an As3≡Ga• dangling bond near the HfO2/GaAs(110) interface (1.0 Å into the GaAs from interface 2, the lower (110) face of GaAs against HfO2, total charge +1, reaction: Ga-H + H in a bond of the channel → bare Ga + H2) was studied in HSE06 (remark: one path at one site in one model; the bonds that change differ from those named; not checked against measurements), where its forward barrier equals 1.08 eV, its reverse barrier equals 0.73 eV and its reaction energy (final less initial state) equals 0.35 eV. CH3CH2C(O)CCHCCHCH adsorbed on Mo(110) was studied in optB88-vdW//rev-vdW-DF2 (remark: the same calculation in rev-vdW-DF2 missed its lab check), where its formation energy (against CH4(g), H2O(g) and H2(g)) equals 4.89 eV. Interstitial copper atom at an I₁-type stacking fault on (0001) in InN (P6_3mc, No. 186) (defect charge of +1) was studied in r2SCAN, where its Bader charge of Cu (on the lowest site in the fault) equals 0.42 e, its distance from Cu to its nearest atom (on the lowest site in the fault) equals 2.097 Å, its Bader charge of Cu (far from the fault) equals 0.41 e and its distance from Cu to its nearest atom (far from the fault) equals 2.066 Å. Within ωB97X-D3(BJ), gaseous CdI (name: cadmium monoiodide) is found to have a Cd-I distance of 2.650 Å. LaSi2 (I41/amd) (0.2 at.% excess Si) was studied in PBEsol + dilute-defect thermodynamics (remark: the same calculation in r2SCAN missed its lab check on diffusion in compounds; a lower path may exist), where its effective activation energy at 300 °C of diffusion by the La vacancy, formation plus migration (along c) equals 3.56 eV, its effective activation energy at 300 °C of diffusion by the divacancy, formation plus migration (along c) equals 3.49 eV, its effective activation energy at 300 °C of diffusion by the La interstitial, formation plus migration (along c) equals 8.85 eV and its effective activation energy at 300 °C of diffusion by the Si interstitial, formation plus migration (along c) equals 3.02 eV. the gas-phase reaction Ni(guan)2 → Ni(guan) + guan (guan: N,N'-diisopropyl-2-dimethylamidoguanidinato) was studied in a collision-limit estimate on r²SCAN-D4//PBE0-D3(BJ) (remark: not checked against measurements; a ground state's spin is unsure), where its log10 of an upper bound on the high-pressure rate constant in s⁻¹ (200 °C) equals -17.7, its log10 of an upper bound on the high-pressure rate constant in s⁻¹ (300 °C) equals -10.7 and its log10 of an upper bound on the high-pressure rate constant in s⁻¹ (400 °C) equals -5.8. interstitial H in amorphous In-Ga oxide (In:Ga = 1:2) (180-atom sample no. 5) was studied in HSE06 + transition-state theory with r²SCAN prefactors (remark: a learned potential made the glass; the activation energy is too high, to judge by measurements), where its log10 of the defect's diffusivity in cm²/s (charge +1, at 100 °C) equals -18.2, its log10 of the defect's diffusivity in cm²/s (charge +1, at 200 °C) equals -14.5, its log10 of the defect's diffusivity in cm²/s (charge +1, at 300 °C) equals -12.1 and its log10 of the defect's diffusivity in cm²/s (charge +1, at 400 °C) equals -10.4. Within r²SCAN-D4/SMD//B3LYP-D4, the aqueous cleavage of the Si-O bond of Si(OH)3-OH by NH2OH (by its O) (associative pathway, 3 additional explicit waters, etchant concentration 1 mol/L) (remark: this method missed its lab check; in ωB97M-V/SMD it lies below a neighboring minimum, so is no barrier from that side) is found to have a Gibbs energy of the third transition state relative to the separated reactants (Si-O breaks, 25 °C) of 65.1 kJ/mol. oxygen vacancy (V_O) in amorphous InGaZnO4 quenched at 3 K/ps (structure 2, 168 atoms per cell) was studied in DD-PBE0 + transition-state theory with r²SCAN prefactors (remark: a learned potential made the glass; not checked against measurements; corrected for the glass's own relaxation), where its log10 of the defect's diffusivity in cm²/s (charge +2, at 100 °C) equals -21.9, its log10 of the defect's diffusivity in cm²/s (charge +2, at 200 °C) equals -17.1, its log10 of the defect's diffusivity in cm²/s (charge +2, at 300 °C) equals -13.9 and its log10 of the defect's diffusivity in cm²/s (charge +2, at 400 °C) equals -11.8. Within r2SCAN, an O atom (of a hydroxyl; neighbours Ga at 1.90 Å (which has 4 O), Zn at 2.00 Å (4 O); H at 0.975 Å; 0.97 Å from the defect) at an O vacancy holding two H (charge +2; as one H on metal and a hydroxyl; the missing O was bonded to 2 Ga and 1 Zn; nearest metals Ga at 1.9 Å, Ga at 2.0 Å, Zn at 2.9 Å, Ga at 3.3 Å and Ga at 3.3 Å) in amorphous indium gallium zinc oxide with an atomic ratio of In:Ga:Zn = 1:3:2 (remark: such values missed their lab check; a learned potential made the glass; the sign means little, as η is near 1) is found to have a quadrupole coupling C_Q of ¹⁷O of 6.63 MHz and a field-gradient asymmetry η of 0.81. An N atom (bonded to H and 2 C, and to Ir of the surface) of intact adsorbed HNMe2 on uncovered (111) face of iridium (surface concentration Γ = 0.98 nm⁻²) was studied in PBEsol ΔSCF on r²SCAN+rVV10 geometries (remark: its lab check passed, but had no case like this), where its core-level N 1s binding energy (from the Fermi level, calibrated to one measured line) equals 399.99 eV. polar orthorhombic (Pca21) ZrO2 with Lu on 6.25% of the cation sites and compensating vacancies on 1.56% of the O sites (film orientation (001), 0% biaxial strain, Zr30Lu2O63 simulation cell, one quasi-random structure) was studied in r²SCAN+rVV10, where its density equals 6.224 g/cm³ and its effective polar phonon frequency equals 301 cm-1. The reaction O-H* + MoO2Cl2 → O-MoO2Cl* + HCl at a full inhibitor layer of acetic acid (bound by AcOH + OH* → C2H3O2* + H2O; 3.4 per nm²), less one molecule per cell, on amorphous SiO2 with 4.1 OH per nm² (1.45 nm² cell) was studied in rev-vdW-DF2//r²SCAN+rVV10 (remark: not checked against measurements; one patch of a glass that a learned potential made; the slab has a lower form), where its reaction energy (from the separated reactants to the adsorbed products) equals -0.18 eV. Within RPBE//rev-vdW-DF2, the reaction Cu(acac)2* → Cu(acac)* + acac* on Al-terminated θ-CuAl2(001) precovered with 5.5 C2H5 per nm² (1.83 nm² cell, acac: acetylacetonate) (remark: the surface itself rearranges; the layer rearranges into a higher form than its reference, and a lower one may exist; getting through the layer probably has a higher barrier; it binds differently on the clean surface; the clean surface's value is doubtful) is found to have an energy of the transition state less that on the clean surface, both relative to the gas of 5.26 eV. Within rev-vdW-DF2, the reaction SiHF3* → SiHF2* + F* on Si-terminated NbSi2(10-12) (remark: not checked against measurements) is found to have a reaction energy (each species adsorbed separately) of -0.30 eV. Within RPBE-D3//r²SCAN+rVV10, Sn(NMe2)4 adsorbed on Si(100)-(2×1), with one H on each dimer atom (molecularly adsorbed at 0.85 per nm²) (remark: not checked against measurements; at best metastable, as a reacted form is lower in r2SCAN+rVV10) is found to have an adsorption energy (negative if bound) of -0.57 eV.